At the r2SCAN level, orthorhombic Ba$_{2}$SnS$_{4}$ [No. 62] shows a net magnetic moment μ of 0.00 μB per atom.
According to r2SCAN, K4Ta3NbO12 [Amm2] has a net magnetic moment μ of 0.00 μB per atom.
According to HSE06, monoclinic Ba$_{2}$CaSnTe$_{4}$ [No. 10] has a net magnetic moment μ of 0.00 μB per atom.
According to r2SCAN, CaF2-type uranium dinitride has a net magnetic moment μ of 0.00 μB per atom.
According to r2SCAN, rhombohedral CsKSi$_{2}$ [No. 146] has a net magnetic moment μ of 0.00 μB per atom.
According to PBEsol, hexagonal Hf$_{7}$N$_{7}$Te$_{3}$ [No. 187] has a net magnetic moment μ of 0.00 μB per atom.
According to r2SCAN, WNi9Pt2 [C2/m] (remark: the magnetic order is undecided) has a net magnetic moment μ of 0.38 μB per atom.
At the r2SCAN level, rhombohedral Sc$_{3}$MgNi$_{4}$ [No. 166] shows a net magnetic moment μ of 0.00 μB per atom.
At the r2SCAN+D4 level, trigonal ZrPo$_{2}$ [No. 164] shows a net magnetic moment μ of 0.00 μB per atom.
According to HSE06, RbCuSc2Zr2F16 [P-1, triclinic] has a net magnetic moment μ of 0.00 μB per atom.
According to r2SCAN, tetragonal ZrVSi [No. 139] has a net magnetic moment μ of 0.00 μB per atom.
At the r2SCAN+rVV10 level, trigonal Sc$_{2}$Zr$_{3}$Te$_{6}$ [No. 164] shows a net magnetic moment μ of 0.00 μB per atom.
At the r2SCAN+rVV10 level, monoclinic Rb$_{3}$BAs$_{2}$ [No. 15] shows a net magnetic moment μ of 0.00 μB per atom.
At the PBEsol level, cubic NaSr$_{7}$O$_{7}$F [No. 198] shows a net magnetic moment μ of 0.00 μB per atom.
According to r2SCAN+rVV10, CsNaTh5Sb6 [R3m] has a net magnetic moment μ of 0.00 μB per atom.
According to r2SCAN+rVV10, hexagonal Ba$_{2}$RuGe$_{3}$ [No. 189] has a net magnetic moment μ of 0.00 μB per atom.
According to r2SCAN+rVV10, orthorhombic aluminum oxyfluoride [No. 62] has a net magnetic moment μ of 0.00 μB per atom.
At the r2SCAN level, Mn3Bi [Pmmn] shows a net magnetic moment μ of 0.00 μB per atom.
According to r2SCAN, ZrCuSn [P63/mmc] has a net magnetic moment μ of 0.00 μB per atom.
At the r2SCAN+rVV10 level, monoclinic KBa$_{3}$SbTe$_{2}$ [No. 9] shows a net magnetic moment μ of 0.00 μB per atom.
According to r2SCAN, monoclinic Cs$_{5}$Ge$_{3}$ [No. 5] (remark: the magnetic order is undecided) has a net magnetic moment μ of 0.02 μB per atom.
According to r2SCAN, Ba7Al2Bi [Cmc21] has a net magnetic moment μ of 0.00 μB per atom.
At the r2SCAN level, tetragonal Gd$_{2}$NH$_{3}$ [No. 122] (remark: the magnetic order is undecided) shows a net magnetic moment μ of 2.33 μB per atom.
According to r2SCAN+rVV10, orthorhombic Rb$_{2}$Zn$_{2}$SbAs [No. 59] has a net magnetic moment μ of 0.00 μB per atom.